DFT results

(100)-oriented V8N surface (P42/mnm), thickness t = 4.3 Å by r²SCAN → mean NN distance 2.152 angstrom, film thickness t from the outermost nuclear positions 2.786 angstrom, minimum atomic pair distance r_min 1.943 angstrom